Simulation summary

According to DD-RSH-CAM, a platinum substitutional on indium in indium aluminum arsenide (InAl3As4) (P-43m) (alloy with an ordered atomic arrangement) has a distance from the Pt atom to its nearest neighbour, As (charge +2) of 2.43 Å, a displacement of the Pt atom from the lattice site (charge +2) of 0.06 Å, a distance from the Pt atom to its nearest neighbour, As (charge +1) of 2.42 Å, a displacement of the Pt atom from the lattice site (charge +1) of 0.15 Å, a distance from the Pt atom to its nearest neighbour, As (charge 0) of 2.46 Å and a displacement of the Pt atom from the lattice site (charge 0) of 0.01 Å.
At the optB88-vdW//rev-vdW-DF2 level, AlCl4 on the mixed aluminum/ruthenium-terminated RuAl (110) surface (remark: the same calculation in rev-vdW-DF2 missed its lab check; some starts fell apart, so it may be short-lived) shows a formation energy (against Al(s), HCl(g) and H2(g)) of -6.54 eV.
According to rev-vdW-DF2//r2SCAN+rVV10, the reaction O-Ta(NtBu)(NEtMe)2* + H2O → O-Ta(NtBu)(NEtMe)(OH)* + HNEtMe (co-reactant's ligand exchange; following O-H* + Ta(NtBu)(NEtMe)3 → O-Ta(NtBu)(NEtMe)2* + HNEtMe; the grafted Ta is bonded to one O of the surface) on α-cristobalite SiO2(101) at a hydroxyl coverage of 4.9 nm⁻² (one OH per silanol Si) (computational cell spanning 1.63 nm^2) (remark: not checked against measurements; the reference surface relaxed to a lower form) has an adsorption energy before reaction (negative if bound) of -0.70 eV, a reaction energy (from the separated reactants to the separated products) of 0.24 eV, a reaction energy (from the separated reactants to the separated products, at the best site found) of -0.47 eV, a reaction energy (from the separated reactants to the adsorbed products, before desorption) of -0.68 eV and a desorption energy of the gaseous product of 0.91 eV.
At the r2SCAN-D4/SMD//B3LYP-D4 level, the Si-Si bond-breaking attack of OH⁻(aq) on the SiF3-SiH2F cluster model of silicon (plus 3 explicit H2O, etchant conc. 1 M, proceeding associatively) (remark: this method missed its lab check; the change with temperature is unreliable) shows a log10 of the Eyring rate per bond in s⁻¹ (80 °C, 1 mol/L of etchant) of 1.4.
According to RPBE, Co substitution for Al at the coincidence-lattice interface between NiAl(110) and O-terminated α-quartz SiO2(0001) (area per solute 1.74 nm², supercell with 15:8 surface cells, rotation angle 30°, in-plane strains in SiO2 of 2.9% and 0.8%) (remark: the same calculation in r2SCAN missed its lab check; an idealized interface, with no sites tried inside the SiO2; the partner has distorted; the conductor would break within itself first; the fracture surfaces are metastable; the bare oxygen-rich face may have a lower form) has a Rice-Wang change in the work of separation per solute atom (negative if embrittling) (solute on the NiAl fracture surface) of -0.32 eV.
According to ωB97M-V//r2SCAN+rVV10, the reaction Ga(C2H5)3(g) → Ga(C2H5)2* + C2H5* (dissociative adsorption; Ga(C2H5)2 goes to the Sb atom and C2H5 to the Al atom) at two bonded surface atoms (bare Al and bare Sb) on AlSb(110) surface without adsorbates (1.61 nm² simulation cell) (remark: r2SCAN+rVV10 missed its lab check on barriers) has an activation barrier (from the adsorbed state) of -0.01 eV, a transition-state energy (relative to the separated reactants) of -1.32 eV, a reverse barrier of 0.49 eV and an overall barrier (largest rise from any state to a later one) of 0.00 eV.
According to rev-vdW-DF2//r2SCAN+rVV10, the reaction Ti(tfac)2* + Htfac(g) → Ti(tfac)3* + H* (on O) (tfac = trifluoroacetylacetonate) at a top Ti atom (originally bonded to 5 O) on anatase TiO2(101) without adsorbates (in-plane supercell area: 1.55 nm2) (remark: not checked against measurements; a state may be metastable; crowded by its periodic images) has a reaction energy of the ligand's uptake of -0.66 eV.
At the B2GP-PLYP-D3(BJ)//ωB97X-D3(BJ) level, the gas-phase dissociation Ge(hmds)2 → Ge(hmds) + hmds (hmds: bis(trimethylsilyl)amido) (remark: not checked against measurements) shows a bond dissociation energy at 0 K of 3.72 eV.